* Ag0.5Cu0.5AlSe2 (space group I-42d, no. 122), disordered solid solution: r2SCAN meta-GGA ⟨dNN(Cu–Se)⟩ 2.44 Å, ⟨dNN(Ag–Se)⟩ 2.63 Å
* Y0.625Ca0.375VO3 (space group Pnma, no. 62), disordered solid solution: r2SCAN+U ⟨dNN(Ca–O)⟩ 2.49 Å, ⟨dNN(Y–O)⟩ 2.42 Å